Calculated properties

* GaB₂P₂Sb [P3m1, trigonal]: BEEF-vdW directionally averaged hole effective mass (harmonic mean) 0.236 m_0, isotropic shear modulus μ (Hill approximation) 77.93 GPa, E_VRH 184.9 GPa, c11 201.0 GPa, c12 46.57 GPa
* AuAlS2 [Pccm]: TASK directionally averaged hole effective mass (harmonic mean) 0.342 m_0
* La₄Pt₄I₃Br [Cm, monoclinic]: r²SCAN+D3(BJ) directionally averaged hole effective mass (harmonic mean) 0.804 m_0, maximum phonon frequency at Γ (simulation cell) 170.7 cm⁻¹, mixing energy relative to LaPtI and LaPtBr in the P3̄m1 structure 1.722 meV/atom
* PtNi₃O₆ [R3, rhombohedral]: MVS (remark: doubtful) directionally averaged hole effective mass (harmonic mean) 2.045 m_0
* InGa4P3As2 [R3m]: DFT (r2SCAN) directionally averaged hole effective mass (harmonic mean) 0.194 m_0
* LiGaSi2O6 [C222]: DFT (r2SCAN) directionally averaged hole effective mass (harmonic mean) 2.519 m_0
* CaBi₂O₆ [P3̄1m, trigonal]: mTASK directionally averaged hole effective mass (harmonic mean) 3.918 m_0
* Y₄ScAlN₆ [C2/m, monoclinic]: AK13 directionally averaged hole effective mass (harmonic mean) 0.477 m_0
* In₃P₂Sb [Imm2, orthorhombic]: DFT (r2SCAN) directionally averaged hole effective mass (harmonic mean) 0.081 m_0
* ZrSi₂C₃ [Imm2, orthorhombic]: DFT (PBEsol) (remark: doubtful: the gap is so narrow that the bands may be inverted) directionally averaged hole effective mass (harmonic mean) 0.788 m_0
* LaLuY₂O₆ [Pm, monoclinic]: DFT (PBEsol) (remark: doubtful) directionally averaged hole effective mass (harmonic mean) 1.092 m_0
* RbNaZn₂Sb₂ [P3̄m1, trigonal]: TASK directionally averaged hole effective mass (harmonic mean) 0.163 m_0